Simulation summary

Formula	Symmetry	Case	Method	Remark	Result
amorphous Ga-Zn oxide (Ga:Zn = 1:1)	-	O atom (neighbours Ga at 1.83 Å (which has 4 O), Ga at 1.86 Å (4 O), Zn at 2.03 Å (4 O)), defect-free, quenched sample 6, 1 eV broadening, energy scale calibrated to ZnO's measured peak	r2SCAN with a full core hole	such values missed their lab check; a learned potential made the glass	onset of the O K-edge absorption (where the cross-section reaches 0.25 Mb) 532.38 eV; centroid of the O K-edge absorption (over 528 to 548 eV) 538.83 eV; peak energy of the O K-edge absorption (1st of 4 peaks) 533.8 eV; peak energy of the O K-edge absorption (2nd of 4 peaks) 536.2 eV; peak energy of the O K-edge absorption (3rd of 4 peaks) 538.9 eV; peak energy of the O K-edge absorption (4th of 4 peaks) 547.4 eV
gas-phase dissociative electron attachment e⁻ + BMe2(SiMe3) → BMe(SiMe3)⁻ + CH3	-	-	r2SCAN-D4//ωB97X-D3(BJ)	not checked against measurements	thermochemical threshold energy at 0 K 3.37 eV
the aqueous cleavage of the Ti-O bond of Ti(OH)F2-OTi(OH)3 (a cluster model of TiO2) by acid hydrolysis with H3O⁺	-	3 further explicit waters, etchant at 1 mol/L, hydrolysis	r2SCAN-D4/SMD//B3LYP-D4	this method missed its lab check; the change with temperature is unreliable; the metal has fewer neighbors than in many solids, so may react far more easily than its film; the metal may hold too few waters; ωB97M-V's barriers on metals are below measured ones; forms with a further bridge, which can be much lower, were left out	log10 of the Eyring rate per bond in s⁻¹ (80 °C, 1 mol/L of etchant) 5.8; log10 of the Eyring rate per bond in s⁻¹ (160 °C, 1 mol/L of etchant) 7.2
HfO2 in the tetragonal P42/nmc phase with 6.25% yttrium and 3.12% tungsten substitution on the cation sublattice	-	fully relaxed, single Hf29Y2WO64 SQS	r2SCAN+rVV10	-	effective coordination number of Y 7.8; mean bond length of Y 2.309 Å; effective coordination number of Hf 6.6; mean bond length of Hf 2.134 Å; effective coordination number of W 4.4; mean bond length of W 1.835 Å
isolated Cr adatom on Hf(0001)	-	-	transition-state theory on r2SCAN+rVV10 with PBEsol's prefactor	this method missed its lab check on barriers; the slab's magnetism may be an artefact; only a scale, as the barrier is under 3 kT	rate per path of hopping in the easiest direction (25 °C) 2.4e+11 s⁻¹; rate per path of hopping in the easiest direction (100 °C) 3.6e+11 s⁻¹; rate per path of hopping in the easiest direction (250 °C) 5.8e+11 s⁻¹; rate per path of hopping in the easiest direction (400 °C) 7.5e+11 s⁻¹
cubic hafnium nitride (HfN)	Fm-3m, No. 225	migration of the Ar interstitial, at the energy minimum Ar displaces one N atom and sits on its lattice site	r2SCAN+rVV10 + harmonic transition-state theory on rescaled r2SCAN geometries and vibrations	not checked against measurements; the small cell strains the interstitial, raising its energy; the small cell strains the saddle, raising its energy; one saddle of the network is mostly a move of host atoms, with an assumed prefactor; most of the impurity would be trapped at vacancies, so a measured diffusivity would be lower	log10 of the diffusivity in m²/s (100 °C) -36.0; log10 of the diffusivity in m²/s (400 °C) -23.0; log10 of the diffusivity in m²/s (800 °C) -16.9; activation energy of diffusion (Arrhenius slope at 400 °C) 2.17 eV; log10 of the diffusion prefactor D0 in m²/s (400 °C) -6.7
cuprite (cuprous oxide)	-	N_O-H_i associate, charge 0, Cs symmetry, local vibrational mode: the 4th highest of 5, in a phonon gap	DFT-r2SCAN	its lab check passed, but had no case like this; the structure may be metastable in r2SCAN	isotope shift of the harmonic wavenumber (¹⁵N in place of ¹⁴N at the defect's N) -9.5 cm-1
in-plane Zn diffusion at the Rh(111)/TiN(111) coincidence interface (Ti-terminated TiN)	-	16:13 lattice match, 13.9° rotation, strains of -0.4% and -0.4% in TiN	DFT-r2SCAN	this method missed its lab check; an idealized interface; metastable, as the host can rebuild around the defect	energy of the pair of substitutional Zn and a vacancy on Rh sites above the most stable state of Zn there 1.39 eV